Calculated properties

| Compound | Symmetry | System | Method | Result | experiment |
|---|---|---|---|---|---|
| rhombohedral ordered Ge1.5Si1.5N4 | No. 146 | +1.5% biaxial strain in the (0001) plane | LDA | energy relative to the unstrained cell 7.369 meV/atom; mean in-plane stress, positive in tension 7.731 GPa | - |
| SnGeS2 | Cm | - | PBE | elastic Debye temperature 251.9 K | - |
| orthorhombic tin monoxide | No. 31 | - | PBE+D3(BJ) | formation energy -1.2 eV per atom | SnO (P4/nmm): formation enthalpy = -67.7 kcal/mol (291 K) |
| ScGaAl2As4 | I4/mmm | - | PBEsol | density of states within about 0.2 eV of the Fermi level 0.400 states/eV per atom | - |
| MgFeF4 | Cmmm | - | PBEsol | largest spin moment on one atom 3.666 μB | - |
| marcasite FeTe2 | Pnnm | - | LDA | formation energy -0.2 eV per atom | formation enthalpy = -0.249 eV/atom (298 K) |
| orthorhombic Ca3Y3Sn2 | No. 47 | - | revPBE | theoretical band gap 0.0 eV | - |
| NiVS4 | P-6m2 | - | PBEsol | density of states within about 0.2 eV of the Fermi level 0.613 states/eV per atom; spin polarisation near the Fermi level -24.29 %; largest spin moment on one atom 0.260 μB | - |
| trigonal Ga2AlSb3 | No. 156 | - | LDA | lowest optical phonon at the zone centre (negative if imaginary) 41.01 cm⁻¹ | - |
| cubic Pb2FeI6 | No. 225 | - | LDA | density 7.473 g/cm³; mean distance to the nearest neighbour 2.761 Å; lattice constant a 10.31 Å; mean distance from the Pb site to its 12 nearest neighbours 3.644 Å | - |
| trigonal VSnS4 | No. 156 | spins ferromagnetic | r2SCAN | largest spin moment on one atom 1.230 μB | - |
| monoclinic ordered CdS0.5Se0.5 | No. 8 | - | SCAN | electron effective mass 0.12 electron masses | - |
| orthorhombic PdAuSn8 | No. 21 | - | r2SCAN | density of states within about 0.2 eV of the Fermi level 0.323 states/eV per atom | - |
| HgZnSe2 | P3m1 | at 1.5 GPa | Stillinger-Weber (force field) | volume 25 Å³ per atom | - |
| trigonal ordered In0.75Al0.25N | No. 156 | - | MACE-MPA-0 (machine-learned potential) | bulk modulus 131 GPa | - |
| 2H-TaS2 | P63/mmc | - | vdW-DF-C09 | density of states within about 0.2 eV of the Fermi level 0.766 states/eV per atom | - |